DFT results

* alpha-Al2O3 (R-3c), Pt on Al's site, net spin 1 μB at charge 0 and 2 μB at charge -1: HSE06 + one-dimensional multiphonon theory (remark: other routes probably dominate; depends on where the coupling is taken; such values missed their lab check badly, and real capture can be far faster) direct multiphonon capture cross-section at 300 K (electron capture at charge 0) 2.6e-20 cm², direct multiphonon capture cross-section at 150 K (electron capture at charge 0) 1.4e-20 cm², direct multiphonon capture cross-section at 450 K (electron capture at charge 0) 6.6e-20 cm², direct multiphonon capture coefficient at 300 K (electron capture at charge 0) 4.9e-13 cm³/s, activation energy of the capture cross-section near 300 K (electron capture at charge 0) 0.05 eV
* reaction Ru(C2H5)Cp(CO)2* → Ru(cyclo[CCHCHCHCH])(C2H5)(CO)2* + H* on Ru(0001) precovered with 3.1 C2H5 per nm², 1.59 nm² of surface per periodic cell: harmonic transition-state theory on rev-vdW-DF2 (remark: this method missed its lab check on clean surfaces' barriers; any barrier to entering the layer is left out; may be too fast, as any rise to the separated fragments isn't counted) log10 of the reaction probability per collision from the gas (300 °C, if the layer doesn't block it) 0.0
* isolated W adatom on Mo(110) with 25% Zr in the top layer: transition-state theory on PBEsol with r²SCAN+rVV10's prefactor (remark: not checked against measurements; the added element's arrangement is assumed) rate per path of hopping in the easiest direction (25 °C) 5.2e-24 s⁻¹, rate per path of hopping in the easiest direction (100 °C) 7.9e-17 s⁻¹, rate per path of hopping in the easiest direction (250 °C) 1.2e-08 s⁻¹, rate per path of hopping in the easiest direction (400 °C) 0.00042 s⁻¹
* ZrHfO4 (Pc), complex formed by hydrogen in an interstitial position and carbon on the oxygen site, O position, neighbour shell 2 Hf + 2 Zr averaging 2.19 Å, spin moment 1 μB at q = -2, 0 μB at q = -3, metastable at q = -2: r²SCAN (remark: one charge is never the lowest (negative U); such barriers missed their lab check, and real ones can be far lower) classical capture barrier from the configuration-coordinate curves (electron capture at charge -2) 0.47 eV, Marcus capture barrier (electron capture at charge -2) 0.48 eV